DFT results

With r²SCAN, we obtain for Al₂CO (R3̄m) (+0.75% biaxial strain in the (10-10) plane) a lattice strain Δd/d_0 of the (101̄0) planes of -0.366 %. With GGA-PBEsol, we obtain for AgCNSe (Pnnm) a wavenumber of the lowest-lying optical phonon at the Brillouin zone centre (negative if imaginary) of 15.45 cm⁻¹. Calculations on W₃MoSe₂Te₆ (P3m1) (+2.4% uniaxial strain along [1-100], other dimensions held) with HSE yield a calculated lowest direct band-gap energy E_dir of 0.456 eV. Calculations on TaNi₅ intermetallic (F4̄3m) (+2.4% uniaxial strain along [111]) with r²SCAN (remark: without LO-TO splitting) yield a highest-frequency Γ mode without LO–TO splitting of 455 cm⁻¹. Calculations on MgIrZn (Amm2) with r2SCAN+SOC yield an atomic volume of 14.6 Å^3/atom. With optPBE-vdW, we obtain for NiSiGe (F-43m) a bulk modulus B_0 of 113 GPa. With MS2, we obtain for In₂Al₃As₃P₂ (Imm2) an electron band mass of 0.39 m₀. Calculations on Nb₃V₂Fe intermetallic (P2/m) with GGA-PBEsol yield an atomic volume of 14.7 Å^3/atom. Calculations on B2 TiRu (Pm-3m) (+6.75% shear strain between [001] and [110]) with PBEsol+DMFT yield a maximum long-time d-shell magnetic moment in the paramagnetic phase of 0.029 Bohr magnetons, a maximum instantaneous local moment of a d shell of 1.556 Bohr magnetons and a m*/m_band of 1.117. Calculations on BaRh₂Cd intermetallic (R3̄m) with PET-OMat-S (machine-learned potential) yield a wavenumber of the lowest-lying optical phonon at the Brillouin zone centre (negative if imaginary) of 29.77 cm⁻¹. Calculations on IrPd₃ intermetallic (Pm3̄m) with HSE (remark: doubtful: it includes the strain energy of another functional's geometry) yield an E_f of 0.16 eV per atom. Calculations on the scandium rhodium silicide ScRh₂Si₂ (I4/mmm) with SevenNet-0 (machine-learned potential) yield a wavenumber of the lowest-lying optical phonon at the Brillouin zone centre (negative if imaginary) of 109.0 cm⁻¹.